Within DFT-PBE, TiNbGe2Si2 in #22 (remark: without LO-TO splitting) is found to have a highest zone-center phonon of 360 cm⁻¹.
ordered InTe0.5Se0.25S0.25 in #6 was studied in PBE+D3(BJ), where its bulk modulus equals 25 GPa.